Cs2Ge2Br3Cl3 (space group P3m1); HSE06; theoretical electronic band gap 3.83 eV
Na2CdZnP2 (space group Pmmn); HSE06; theoretical electronic band gap 1.26 eV
CsLaZr2O6 (space group Pmc21); PBEsol; theoretical electronic band gap 3.26 eV
Ba2CdAs2 (space group Cmc21), start: r²SCAN; GW (G0W0@r2SCAN); theoretical electronic band gap 1.17 eV